DFT results

crystal  symmetry  method  remark  result
Ti3Au  #139  TPSS  -  D(E) averaged from about 0.2 eV below to about 0.2 eV above EF 1.399 states/eV per atom
MoWO4  P4/mmm  SOGGA  doubtful: a missing or small moment may come from starting with too little spin, or none  highest phonon frequency at q = 0 for the cell used in the calculation 586.3 cm^-1; largest on-site spin moment 1.659 μ_B
SrLiAs  #187  optB88-vdW  -  elastic constant C13 8.57 GPa; elastic constant C33 91.35 GPa; elastic constant C44 18.59 GPa; Poisson's ratio νH in the Hill approximation 0.209; longitudinal wave speed cL in a polycrystal 4.489 km s⁻¹; polycrystalline transverse sound velocity 2.723 km s⁻¹
CaScCu2Ga2  #164  PBEsol  without LO-TO splitting  ω_max(Γ) 246 cm^-1
Al2Sn3SiO11  P1  HSE06+D3(BJ)  -  hole conductivity effective mass (directional harmonic mean) 2.901 m₀; highest phonon frequency at q = 0 for the cell used in the calculation 1001 cm^-1
Cs2K2Mg4Bi3Sb  #107  MS2  -  calculated Eg (direct) 0.830 eV
Cs2CdCl2Br2  I4/mmm  r2SCAN  without LO-TO splitting  ω_max(Γ) 208 cm^-1
Mg3HgTe4  #6  r²SCAN+rVV10  -  cell volume per atom 33.7 Å3/atom